Computed values

Formula, Symmetry, Method, Result
rhombohedral Cr₂C₃N₆, R-3c, r²SCAN, minimum carbon–nitrogen bond distance d_min 1.22 Å; minimum chromium–nitrogen bond distance d_min 2.03 Å
BaMg3TiN4, Cm, r²SCAN, minimum titanium–nitrogen bond distance d_min 1.88 Å; minimum magnesium–nitrogen bond distance d_min 2.04 Å; minimum barium–nitrogen bond distance d_min 2.84 Å
Na2MgAlF7, Imma, r²SCAN, minimum aluminum–fluorine bond distance d_min 1.79 Å; minimum magnesium–fluorine bond distance d_min 1.94 Å; minimum sodium–fluorine bond distance d_min 2.21 Å
La3AgSiS7, P63, r²SCAN, minimum silicon–sulfur bond distance d_min 2.10 Å; minimum silver–sulfur bond distance d_min 2.45 Å; minimum lanthanum–sulfur bond distance d_min 2.92 Å
rhombohedral Mg₂TeSe, R3m, r2SCAN+rVV10, minimum magnesium–selenium bond distance d_min 2.57 Å; minimum magnesium–tellurium bond distance d_min 2.74 Å
monoclinic CaGeO₃, C2/c, r²SCAN, minimum germanium–oxygen bond distance d_min 1.71 Å; minimum calcium–oxygen bond distance d_min 2.25 Å
monoclinic RbTaP₂O₈, C2/m, r²SCAN, minimum phosphorus–oxygen bond distance d_min 1.48 Å; minimum tantalum–oxygen bond distance d_min 1.94 Å; minimum rubidium–oxygen bond distance d_min 3.02 Å
monoclinic VLiO₂, C2/m, r2SCAN+U, minimum vanadium–oxygen bond distance d_min 2.01 Å; minimum lithium–oxygen bond distance d_min 2.12 Å
tetragonal BeHg₄Se₅, I-4, r2SCAN+rVV10, minimum beryllium–selenium bond distance d_min 2.24 Å; minimum mercury–selenium bond distance d_min 2.65 Å
Y6MgSi2S14, P3, r²SCAN, minimum silicon–sulfur bond distance d_min 2.09 Å; minimum magnesium–sulfur bond distance d_min 2.55 Å; minimum yttrium–sulfur bond distance d_min 2.74 Å
rhombohedral CsBO₂, R-3c, r²SCAN, minimum boron–oxygen bond distance d_min 1.32 Å; minimum cesium–oxygen bond distance d_min 3.03 Å
BaSrZn2O2Te2, P3m1, r²SCAN, minimum zinc–oxygen bond distance d_min 1.89 Å; minimum strontium–oxygen bond distance d_min 2.52 Å; minimum barium–oxygen bond distance d_min 2.56 Å; minimum zinc–tellurium bond distance d_min 2.68 Å
orthorhombic Al₄As₂O₉, Pbam, r²SCAN, minimum aluminum–oxygen bond distance d_min 1.71 Å; minimum arsenic–oxygen bond distance d_min 1.82 Å
rhombohedral Ni₃TeO₆, R3, r2SCAN+U, minimum tellurium–oxygen bond distance d_min 1.92 Å; minimum nickel–oxygen bond distance d_min 2.02 Å
rhombohedral SmRbSe₂, R-3m, r2SCAN+rVV10, minimum samarium–selenium bond distance d_min 2.94 Å; minimum rubidium–selenium bond distance d_min 3.42 Å
trigonal NiNaIO₆, P312, r²SCAN, minimum nickel–oxygen bond distance d_min 1.87 Å; minimum iodine–oxygen bond distance d_min 1.89 Å; minimum sodium–oxygen bond distance d_min 2.40 Å